## Hf6Co3NiSi6 (Cm, no. 8)
r2SCAN meta-GGA results
Co–neighbour distance averaged over the 4 closest atoms: 2.301 Å
Ni–neighbour distance averaged over the 4 closest atoms: 2.320 Å

## Mn4CoIr3Si4 (Pm, no. 6)
DFT-LDA results
Co–neighbour distance averaged over the 4 closest atoms: 2.271 Å
Ir–neighbour distance averaged over the 4 closest atoms: 2.352 Å